First-principles data

Compound & Symmetry & System & Functional & Remark & Result \\
\hline
Mo₅Si₃ (molybdenum silicide) & No. 140 & 0.2 at.% Si-rich & RPBE + dilute-defect thermodynamics & the same calculation in r2SCAN missed its lab check on diffusion in compounds; a lower path may exist & Q_2V,eff (∥ c, 300 °C), E_f,2V + E_m,2V 4.58 eV \\
intermetallic Re₂Al & No. 139 & 0.2 at.% Al-rich & RPBE + dilute-defect thermodynamics & the same calculation in r2SCAN missed its lab check on diffusion in compounds; a lower path may exist & in-plane (⟂ c) effective diffusion activation energy at 300 °C, divacancy mechanism, including formation and migration terms 7.43 eV; in-plane (basal) effective diffusion activation energy for interstitial Al at 300 °C, sum of formation and migration energies 6.25 eV; in-plane (basal) effective diffusion activation energy for interstitial Re at 300 °C, sum of formation and migration energies 8.89 eV \\
PtAl & P213 & 0.2 at.% excess Al & r2SCAN + dilute-defect thermodynamics & this method missed its lab check on diffusion in compounds; a lower path may exist & effective diffusion activation energy at 300 °C, divacancy mechanism, including formation and migration terms 4.11 eV \\
intermetallic ZrAl & No. 63 & 0.2 at.% Zr-rich & RPBE + dilute-defect thermodynamics & the same calculation in r2SCAN missed its lab check on diffusion in compounds; a lower path may exist & Q_2V,eff (∥ c, 300 °C), E_f,2V + E_m,2V 5.02 eV \\